Q: What does r2SCAN+U shifted to the HSE06 gap give for Ni2Mn3O8 (Pmn21)?
A: The refractive index for 589 nm light polarised parallel to the a-axis is 2.63, the real part of the refractive index for E ∥ b at 589 nm is 2.70 and the index of refraction for c-polarized light (589 nm) is 2.51.

Task: estimate the r2SCAN shifted to the HSE06 gap result for GaMoSbO6 (P42nm).
Answer: RI at 589 nm (polarization ⊥ c) 2.65 and index of refraction for c-polarized light (589 nm) 2.78

Task: estimate the r2SCAN+U shifted to the HSE06 gap result for monoclinic KNi2(SeO4)2(OH)·H2O (No. 8).
Answer: index of refraction at 589 nm for light polarized 33° from the c-axis 1.75, real part of the refractive index for E ∥ b at 589 nm 1.76 and refractive index for 589 nm light polarised at an angle of 57° to the a-axis 1.79

Task: estimate the r2SCAN+rVV10 shifted to the HSE06 gap result for monoclinic K2Sc2SnS6 (No. 12).
Answer: index of refraction at 589 nm for light polarized perpendicular to the ab-plane 2.26, real part of the refractive index for E ∥ b at 589 nm 2.59 and refractive index for 589 nm light polarised parallel to the a-axis 2.60

Q: What does r2SCAN shifted to the HSE06 gap give for trigonal BiMgPaO6 (No. 149)?
A: The RI at 589 nm (polarization ⊥ c) is 2.19 and the index of refraction for c-polarized light (589 nm) is 2.16.

Task: estimate the r2SCAN shifted to the HSE06 gap result for orthorhombic LiBaYO3 (No. 63).
Answer: refractive index for 589 nm light polarised parallel to the a-axis 1.95, real part of the refractive index for E ∥ b at 589 nm 1.92 and index of refraction for c-polarized light (589 nm) 1.90

Task: estimate the r2SCAN+rVV10 shifted to the HSE06 gap result for triclinic C13H11FeNO (No. 2).
Answer: refractive index for 589 nm light polarised at an angle of 35° to the a-axis 1.77, index of refraction at 589 nm for light polarized 45° from the c-axis 1.82 and principal refractive index at 589 nm (28° from b) 1.92

Task: estimate the r2SCAN+rVV10 shifted to the HSE06 gap result for tetragonal K2NbCl6 (No. 128).
Answer: RI at 589 nm (polarization ⊥ c) 1.76 and index of refraction for c-polarized light (589 nm) 1.49

Task: estimate the r2SCAN+U+rVV10 shifted to the HSE06 gap result for monoclinic GaTiI4 (No. 12).
Answer: index of refraction for c-polarized light (589 nm) 1.33, real part of the refractive index for E ∥ b at 589 nm 2.09 and refractive index at 589 nm normal to the bc plane 2.50

Task: estimate the r2SCAN shifted to the HSE06 gap result for monoclinic LiAlAs2O7 (No. 5).
Answer: refractive index for 589 nm light polarised at an angle of 5° to the a-axis 1.73, RI at 589 nm (close to the ab-plane normal) 1.76 and real part of the refractive index for E ∥ b at 589 nm 1.77

Task: estimate the r2SCAN shifted to the HSE06 gap result for NaPtAtO6 (P312).
Answer: RI at 589 nm (polarization ⊥ c) 3.85 and index of refraction for c-polarized light (589 nm) 2.26

Q: What does r2SCAN shifted to the HSE06 gap+SOC give for rhombohedral FrIF6 (No. 148)?
A: The RI at 589 nm (polarization ⊥ c) is 1.69 and the index of refraction for c-polarized light (589 nm) is 1.70.

Task: estimate the r2SCAN+rVV10 shifted to the HSE06 gap result for orthorhombic Ag2HgSeBr2 (No. 36).
Answer: refractive index for 589 nm light polarised parallel to the a-axis 2.46, real part of the refractive index for E ∥ b at 589 nm 2.53 and index of refraction for c-polarized light (589 nm) 2.50

Task: estimate the r2SCAN+rVV10 shifted to the HSE06 gap result for triclinic C9H12N6OS (No. 2).
Answer: index of refraction at 589 nm for light polarized 37° from the c-axis 1.60, principal refractive index at 589 nm (12° from b) 1.83 and refractive index for 589 nm light polarised at an angle of 34° to the a-axis 1.95

Q: What does r2SCAN+rVV10 shifted to the HSE06 gap give for tetragonal Na2LiPSe4 (No. 82)?
A: The RI at 589 nm (polarization ⊥ c) is 2.38 and the index of refraction for c-polarized light (589 nm) is 2.29.

Task: estimate the r2SCAN shifted to the HSE06 gap+SOC result for rhombohedral PbGe(BO3)2 (No. 148).
Answer: RI at 589 nm (polarization ⊥ c) 1.98 and index of refraction for c-polarized light (589 nm) 1.93